DFT results

[CCSD(T)//ωB97X-D3(BJ)] gaseous FeS2, name: iron disulfide (remark: not checked against measurements): vertical detachment energy (VDE) of the anion = 3.74 eV
[CCSD(T)//ωB97X-D3(BJ)] gaseous SiCl4, name: silicon tetrachloride (remark: not checked against measurements): vertical detachment energy (VDE) of the anion = 2.76 eV
[ωB97M-V//ωB97X-D3(BJ)] gaseous n-C3F7OCH3, name: heptafluoropropyl methyl ether (remark: not checked against measurements; spin-contaminated): vertical detachment energy of the anion (weakly bound fragments) = 5.36 eV
[PBE0-D3(BJ)//ωB97X-D3(BJ)] gaseous ZnEt2(thf), name: diethyl(tetrahydrofuran)zinc (remark: not checked against measurements; the ion is at best metastable): vertical detachment energy of the anion (weakly bound fragments) = 0.35 eV
[B2GP-PLYP-D3(BJ)//ωB97X-D3(BJ)] gaseous Sc(OMe), name: methoxoscandium (remark: not checked against measurements): vertical detachment energy (VDE) of the anion = 0.54 eV
[ωB97M-V//ωB97X-D3(BJ)] gaseous Ru(NH2)2, name: diamidoruthenium (remark: not checked against measurements; a structure keeps a stray imaginary mode): vertical detachment energy (VDE) of the anion = 1.21 eV
[ωB97M-V//ωB97X-D3(BJ)] gaseous WF2(NH2), name: amidodifluorotungsten (remark: not checked against measurements): vertical detachment energy (VDE) of the anion = 0.91 eV
[B2GP-PLYP-D3(BJ)//ωB97X-D3(BJ)] gaseous RhF, name: rhodium monofluoride (remark: not checked against measurements; a ground state's spin is unsure; not a one-electron transition, so may not be a spectrum's first strong band): vertical detachment energy (VDE) of the anion = 1.36 eV